According to r²SCAN, Cs3At2IBr3Cl3 in Cm has a heat of formation of -1.37 eV/atom.